Calculated properties

According to transition-state theory on HSE06-D3(BJ)//r2SCAN+rVV10, the reaction Si-H* + SiMe3(NMe2) → Si-SiMe3* + HNMe2 (SiMe3(NMe2) = (dimethylamino)trimethylsilane) on (101)-oriented α-cristobalite SiO2 with surface Si–H species at an areal density of 4.9 nm⁻² (1.63 nm² supercell, gas pressure 10 Pa) (remark: r2SCAN+rVV10 missed its lab check on sticking probabilities; with estimated vibrations) has a log10 of the net rate per site in s⁻¹, ignoring competing reactions (150 °C) of -20.8, a log10 of the net rate per site in s⁻¹, ignoring competing reactions (250 °C) of -17.4, a log10 of the net rate per site in s⁻¹, ignoring competing reactions (350 °C) of -15.0 and a log10 of the net rate per site in s⁻¹, ignoring competing reactions (450 °C) of -13.3.